| Compound | Symmetry | Case | Theory | Remark | Electron effective mass [electron masses] | observed |
|---|---|---|---|---|---|---|
| HgO | P3221 | - | r2SCAN+D3(BJ) | - | 2.16 | - |
| InGaSTe | Pmn2₁, no. 31 | uniaxial strain ∥ [100]: +1.5% | DFT (PBEsol) | - | 0.23 | - |
| WMoSe₂Te₂ | P3m1, no. 156 | shear strain of +6.75% between the [112̄0] and [0001] directions | GLLB-SC | doubtful: the differences between the cells may be largely numerical noise or rounding | 0.48 | - |
| ScPb₂SbO₆ | Imm2, no. 44 | biaxially strained by -2.4% in the (100) plane, cell otherwise fixed | DFT (PBE) | - | 0.33 | - |
| GeO | Pmn21 | - | DFT (PBE) | - | 0.40 | - |
| Ga₂B₂N₃As | Pmm2, no. 25 | at 6 GPa | GLLB-SC | - | 0.53 | - |
| GaAlN₂ | P6̄m2, no. 187 | - | DFT (PBEsol) | - | 0.22 | - |
| Li₄Mg₂SiGeO₈ | Pm, no. 6 | - | DFT (PBEsol) | - | 0.47 | - |
| WO₃ | P4̄2₁m, no. 113 | -1.2% isotropic strain within the (001) plane | DFT (r2SCAN) | doubtful | 0.32 | unstrained WO3 (P21/c): electron mass = 0.9 m_e (298 K, approximate value) |
| Pb2TiHfO6 | P4/mmm | - | DFT (r2SCAN) | doubtful | 0.88 | - |
| trigonal Se | P3₁21, no. 152 | +3% isotropic strain within the (0001) plane | rVV10 | - | 0.17 | - |
| GeSiO4 | P63 | at 6 GPa | DFT (r2SCAN) | - | 0.52 | - |
| MgSnO₂ | Imma, no. 74 | - | AM05 | - | 0.30 | - |
| BaPbTi2O6 | Pmm2 | +3% biaxial strain in the (100) plane | AM05 | doubtful: it relaxed to a cell whose proportions differ from the given one's by over 8% | 0.78 | - |
| GaSe | - | sheet | DFT (PBE) | - | 0.15 | - |
| rock-salt SrS | Fm-3m | +2% uniaxial strain along [001] | PBEsol+D3(BJ) | doubtful | 0.39 | - |
| AgLi₇O₄ | Cm, no. 8 | keeping the NaLi₇O₄ lattice | rev-vdW-DF2 | - | 0.67 | - |
| RbPb₂I₅ | I4/mcm, no. 140 | - | DFT (PBEsol) | doubtful | 0.36 | - |
| Ga3Al3P5As | P3m1 | +0.5% biaxial strain in the (0001) plane | RPBE | - | 0.17 | - |
| H₂O | P4₂nm, no. 102 | - | rSCAN | - | 0.44 | - |
| BePbF₄ | Pnma, no. 62 | at 1 GPa | DFT-LDA | - | 0.77 | - |
| Zn6GaAl3O12 | Cm | - | DFT (PBEsol) | - | 0.25 | - |
| CsTlCl3 | Fm-3m | - | DFT-LDA | - | 0.29 | - |
| Li2ZrTeO6 | R3 | - | DFT-LDA | - | 0.81 | - |